Simulation summary

compound	system	functional	remark	N doping energy relative to HF and NH3 as reactants and H2O as product [eV per N]	magnitude of the change in the vacuum-level step ΔE_vac due to doping [eV]
unsupported 6-cation-layer Hf0.5Zr0.5O2 (-111) slab cleaved from the monoclinic P21/c phase	Hf and Zr in alternate planes, bare, doped with 1 N for O and 1 F for O per 44 Å² cell, dopants in the middle layers	PBEsol on r2SCAN+rVV10 geometries	not checked against measurements	1.576	0.13